a-InGaZnO (In:Ga:Zn = 2:1:3), O atom (neighbours Ga at 1.90 Å (which has 4 O), Zn at 2.00 Å (4 O), Zn at 2.10 Å (4 O), In at 2.20 Å (3 O); 3.19 Å from the defect) at an O vacancy (charge +1; the missing O was bonded to 2 In and 2 Zn; nearest metals In at 1.9 Å, Zn at 2.1 Å, In at 2.4 Å, Zn at 2.5 Å and Zn at 3.5 Å) / r2SCAN (remark: a learned potential made the glass; this form is never the stable one in HSE06) / atomic s spin population ρ_s in the PAW sphere: 0.005 electrons / l = 1 projected spin population in the atom's PAW augmentation sphere: 0.048 electrons
Ru(0001) surface with a 1/4 ML p(2×2) oxygen adlayer in hcp hollow sites, surface Ru atom (bonded to O and 9 Ru, and to 2 C and Ru of the adsorbate; 1.0 Å below the adsorbate-free surface's top heavy atom; one of 3 alike) beside intact adsorbed tricarbonyl(2,3-dimethylbutadiene)ruthenium, coverage 0.99 per nm² / r2SCAN ΔSCF on r2SCAN+rVV10 geometries (remark: its lab check passed, but had no case like this; at best metastable, as a reacted form is lower) / Ru 3d5/2 core-level binding energy relative to E_F (calibrated against one experimental peak): 280.19 eV / binding energy offset of the ruthenium 3d5/2 photoemission peak from the substrate's own peak: 0.20 eV / Ru 3d5/2 XPS shift due to initial-state effects, measured from the substrate's own peak: 0.22 eV / final-state relaxation term in BE(Ru 3d5/2) − BE(substrate Ru 3d5/2): -0.02 eV
two-atom system of uncharged Sc and Zr in free space, lowest electronic state found / scalar-relativistic r2SCAN / relative energy E_rel of the second-lowest vs. the lowest electronic configuration found at 1 Å: 0.29 eV / relative energy E_rel of the second-lowest vs. the lowest electronic configuration found at 1.1 Å: 0.60 eV / relative energy E_rel of the second-lowest vs. the lowest electronic configuration found at 1.2 Å: 0.07 eV / relative energy E_rel of the second-lowest vs. the lowest electronic configuration found at 1.3 Å: 0.29 eV / relative energy E_rel of the second-lowest vs. the lowest electronic configuration found at 1.4 Å: 0.18 eV / relative energy E_rel of the second-lowest vs. the lowest electronic configuration found at 1.5 Å: 0.07 eV
gaseous SnMe3(OCH2CF3), name: trimethyl(2,2,2-trifluoroethoxo)tin / binary-encounter-Bethe (BEB) theory on Hartree-Fock orbitals with an ωB97M-V threshold (remark: not checked against measurements) / electron-impact total ionization cross section (TICS) at 70 eV: 19.3 Å² / electron-impact total ionization cross section (TICS) at 100 eV: 19.4 Å² / electron-impact total ionization cross section (TICS) at 200 eV: 16.2 Å² / electron-impact total ionization cross section (TICS) at 500 eV: 9.89 Å² / electron-impact total ionization cross section (TICS) at 1000 eV: 6.11 Å²
ruthenium monoaluminide [Pm-3m], one N atom captured by the Al monovacancy, N next to 1 Al and 4 Ru, one Ru atom moved from its own site to a site of Al / r2SCAN (remark: not checked against measurements; the lone vacancy reconstructs, with one Ru atom moved from its own site to a site of Al) / vacancy trapping energy of interstitial nitrogen neglecting zero-point energy (positive when trapping is favorable): 0.54 eV / ZPE-corrected binding energy of interstitial nitrogen to the vacancy (positive for attraction): 0.53 eV
RuCp2 adsorbed on fluorinated bixbyite In2O3(111), with 3.4 bridging F per nm², coverage 0.56 per nm², intact / HSE06-D3//r2SCAN+rVV10 (remark: not checked against measurements) / adsorption energy E_ads (negative = exothermic): -1.27 eV
the reaction MoCl* + H* → Mo* + HCl* on Si-terminated hexagonal MoSi2(10-11) / harmonic transition-state theory on optB88-vdW//rev-vdW-DF2 (remark: the same calculation in rev-vdW-DF2 missed its lab check on barriers; the saddle is mainly another motion than the bond's breaking) / 200 °C forward rate constant per site at unit coverages, log10(k/s⁻¹): -11.3 / 300 °C forward rate constant per site at unit coverages, log10(k/s⁻¹): -6.8 / 400 °C forward rate constant per site at unit coverages, log10(k/s⁻¹): -3.6 / log10 of the site-normalized backward rate constant in s⁻¹ at unit coverages, 300 °C: 11.2
gaseous AlMe2(O2CH) / PBE0-D3(BJ) / molecular dipole moment: 1.04 D / orbital energy of the HOMO: -7.69 eV / calculated HOMO-LUMO energy gap: 6.88 eV / ZPE: 251.9 kJ mol⁻¹ / standard entropy S° at 298 K: 370 J/(mol K) / calculated harmonic wavenumber of the strongest IR absorption band: 736 cm⁻¹
bond scission of adsorbed AlHCl that gives AlCl* and H* on rhodium (111) / harmonic transition-state theory on r2SCAN+rVV10//rev-vdW-DF2 (remark: the same calculation in rev-vdW-DF2 missed its lab check on barriers; a bond is so stretched that an adsorbate may be little more than its pieces; the slab's lower magnetic state isn't used) / log10 of the rate constant of the forward reaction in s⁻¹ at 200 °C: 13.0 / log10 of the rate constant of the forward reaction in s⁻¹ at 300 °C: 13.1 / log10 of the rate constant of the forward reaction in s⁻¹ at 400 °C: 13.1
initially bare MgO(100), after adsorbing 2.8 HF per nm², 1.41 nm² cell / r2SCAN+rVV10 (remark: a rebuilt layer, which a real surface needn't reach) / pre-modification mean Bader charge, lifted surface Mg bonded to 4 added F: 1.74 e / mean Bader charge on the modified surface, lifted Mg bonded to 4 added F: 1.78 e / initial mean length of the Mg–O back bonds that survive modification, for surface Mg that ends up lifted and bonded to 4 added F: 2.098 Å / average length of the remaining back bonds to O on the modified surface, for lifted surface Mg binding 4 added F: 1.947 Å
clean Mo(110) vs. a-Si3N4 bearing 4.3 NH2/nm² and 4.3 NH/nm², initial uptake of bis(acetylacetonato)dioxomolybdenum after the inhibitor (dimethylamino)trimethylsilane (100 Pa; a layer with a one-molecule gap in each cell wherever it stays), precursor at 10 Pa / transition-state theory on optB88-vdW//r2SCAN+rVV10 (no better than guessing on published processes) (remark: r2SCAN+rVV10 missed its lab check on sticking probabilities; first steps on ideal surfaces, not a film's selectivity; one patch of a glass that a learned potential made; the slab has a lower form; this approach missed its lab check on selectivity; uptake on Mo(110) may be too high; uptake on Si3N4 may be too low) / orders of magnitude by which uptake on Mo(110) is faster than on Si3N4 at 150 °C: 0.1 / orders of magnitude by which uptake on Mo(110) is faster than on Si3N4 at 250 °C: 0.8 / orders of magnitude by which uptake on Mo(110) is faster than on Si3N4 at 350 °C: 1.7
tantalum trialuminide [I4/mmm], (110) cleavage, D022 structure, cut between atomic planes 1.36 Å apart, with Al outermost on one side and Ta and Al on the other / r2SCAN / unrelaxed separation energy at an opening displacement of 1.4 Å: 3.427 J m-2 / unrelaxed separation energy at an opening displacement of 1.9 Å: 3.989 J m-2 / unrelaxed separation energy at an opening displacement of 2.6 Å: 4.319 J m-2 / unrelaxed separation energy at an opening displacement of 3.6 Å: 4.489 J m-2 / ideal work of separation (rigid, fully separated): 4.563 J m-2
low-density amorphous InGaZnO4 (5.24 g/cm³), O atom (neighbours Ga at 1.92 Å (which has 4 O), Ga at 1.94 Å (4 O), Zn at 2.00 Å (3 O), Zn at 2.34 Å (4 O); 2.68 Å from the defect) at an O vacancy (charge 0; the missing O was bonded to 2 In and 2 Zn; nearest metals In at 1.7 Å, Zn at 1.9 Å, In at 2.1 Å, Zn at 2.1 Å and Ga at 3.4 Å), 1 eV broadening, energy scale calibrated to ZnO's measured peak / r2SCAN with a full core hole (remark: such values missed their lab check; a learned potential made the glass) / photon energy at which the O K-edge absorption cross section first reaches 0.25 Mb: 532.40 eV / intensity-weighted mean energy of the O K-edge absorption (528–548 eV): 538.80 eV / location of the 1st of 3 maxima in the O K-edge absorption cross-section: 534.1 eV / O K-edge NEXAFS peak energy (2nd peak out of 3): 539.5 eV / E_peak (O K-edge absorption, peak 3 of 3): 542.1 eV
Ir_3 cluster supported on a MoTe2 monolayer, unreacted with the surface / PBEsol (remark: the same calculation in r2SCAN+rVV10 missed its lab check; rests on an intact structure that is metastable against reacting with the surface; the flat form isn't level) / energy of the heaped or upright form less the flat-lying form: -0.11 eV
amorphous Al2O3 with 7.2 OH per nm², Si atom (in Br3Si; bonded to 3 Br, and to O of the surface) of reacted SiBr4 (split into Br3HOSi (with OH from the slab, with no bond to the surface) and Br (on Al)), coverage 0.90 per nm² / PBEsol ΔSCF on r2SCAN+rVV10 geometries (remark: not checked against measurements; one small patch, and a learned potential made the glass; the surface is metastable, as it has a lower form; other products may be lower) / ΔBE(Si 2p3/2) vs. gas-phase SiBr4 (reference Si bonded to 4 Br): -1.56 eV
Sc-substituted wurtzite GaN (37.5% cation-site substitution), stress-free, one quasi-random Ga30Sc18N48 cell / HSE06 on r2SCAN+rVV10 geometries (remark: this method missed its lab check) / calculated energy gap (counting any defect levels): 3.77 eV